GaAlAsP (Pm) (-3% uniaxial deformation along [010]) was studied in GGA-PBEsol, where its distance from arsenic to the furthest atom in its first coordination sphere equals 2.439 Å and its mean transverse normal strain equals 0.724 %.
In7N2P3As2 (Cm) (-1% isotropic strain within the (010) plane) was studied in GGA-PBEsol, where its distance from arsenic to the furthest atom in its first coordination sphere equals 2.622 Å and its out-of-plane strain ε⊥ for the (010) orientation equals 0.791 %.
Ga5P2As2Sb (Cm) (-1.5% isotropic strain within the (001) plane) was studied in GGA-PBEsol, where its distance from arsenic to the furthest atom in its first coordination sphere equals 2.450 Å and its out-of-plane strain ε⊥ for the (001) orientation equals 1.099 %.
Within GGA-PBE, Ga2PAs (Cm) (+1.5% isotropic strain within the (001) plane) is found to have a distance from arsenic to the furthest atom in its first coordination sphere of 2.503 Å and an out-of-plane strain ε⊥ for the (001) orientation of -0.978 %.
GaAl2BAs4 (Cm) (+2.4% uniaxial deformation along [100]) was studied in r²SCAN, where its distance from arsenic to the furthest atom in its first coordination sphere equals 2.514 Å and its mean transverse normal strain equals -0.551 %.
Within r²SCAN, In4AlPAs4 (Cm) (-3% isotropic strain within the (010) plane) is found to have a distance from arsenic to the furthest atom in its first coordination sphere of 2.610 Å and an out-of-plane strain ε⊥ for the (010) orientation of 2.235 %.